Simulation summary

Calculations on rock-salt silver fluoride(001) in Fm3̄m (7.3 Å film) with rev-vdW-DF2 yield a work function Φ of 5.61 eV. With r2SCAN+rVV10, we obtain for a neutral rubidium-site vacancy in Rb₂TeN₂ in C2/c (30-atom cell) a total magnetization of the cell of 0.999 μ_B and a maximum site-projected spin moment of 0.203 μ_B.